Computed values

triclinic CsIrHBr6 [P1] / r²SCAN+rVV10 shifted to the HSE06 gap / refractive index at 589 nm (at 27° from a) 1.14 / refractive index at 589 nm (at 15° from c) 1.82 / refractive index at 589 nm (at 16° from b) 1.90
orthorhombic CoNi2P [Pnma] / r²SCAN / mean Bader charge (Co) 0.41 e / mean Bader charge (Ni) 0.05 e / mean Bader charge (P) -0.52 e
triclinic AgRuH2Cl8 [P-1] / r²SCAN+rVV10 / hole mass (along c) 1.5 m_e / hole mass (at 2° from [110]) 3.3 m_e
Nd3CuGeS7 [P63] / r²SCAN / formation energy -1.71 eV per atom
monoclinic Mn4NiPd5 [C2/m] / r²SCAN / states at the Fermi level 0.37 per eV per atom
hexagonal YScCSe [P-6m2] / r²SCAN / states at the Fermi level 0.016 per eV per atom
hexagonal ZrCuAuAl [P6_3mc] / r²SCAN / mean Bader charge (Zr) 1.69 e / mean Bader charge (Cu) -0.90 e / mean Bader charge (Au) -2.13 e / mean Bader charge (Al) 1.34 e
SrPuN2 [P63/mmc] / r²SCAN / electron effective mass 1.70 electron masses